| compound | system | method | remark | E$_{seg}$(Ga) vs. slab center, negative means segregation is favored [eV per Ga] |
|---|---|---|---|---|
| free-standing wurtzite (P6_3mc) ZnO(10-10) slab with 6 cation layers | Ga,N co-doped 2×1 cell, 1 Ga on Zn and 1 N on O per 34 Å² cell, bare, dopants in the outermost cation layer | PBEsol on r2SCAN+rVV10 geometries | the same calculation in r2SCAN+rVV10 missed its lab check | -0.690 |
| free-standing wurtzite (P6_3mc) AlN(10-10) slab with 6 cation layers | 3x2 cell, bare film, Ga-doped at 1 Al sites, cell area 92 Å², dopants at the surface cation sites | one-shot HSE06 on r2SCAN+rVV10 orbitals and geometries | the same calculation in r2SCAN+rVV10 missed its lab check | -0.361 |
| free-standing (-111) slab of monoclinic (P21/c) ZrO$_2$ with 6 cation layers | unpassivated, 44 Å² cell containing 2 Ga_Zr and 1 oxygen vacancy, dopants in the first cation layer at the surface | LDA on r2SCAN+rVV10 geometries | the same calculation in r2SCAN+rVV10 missed its lab check | -0.782 |
| free-standing α-Al$_2$O$_3$ in the corundum structure (R-3c, (0001) slab, thickness = 7 cation layers) | 1 substitutional Ga on Al sites per 78 Å² cell, cation layer 2, no adsorbates, 2×2 in-plane supercell, hkl relative to a 4.8 Å × 4.8 Å × 13.0 Å cell | LDA on r2SCAN+rVV10 geometries | the same calculation in r2SCAN+rVV10 missed its lab check | 0.048 |